r²SCAN+D3(BJ)-ATM predicts that ordered BaSe₀.₈Te₀.₂(100) (Immm) (film 9.4 angstroms in thickness) has an electron affinity χ of 1.96 eV.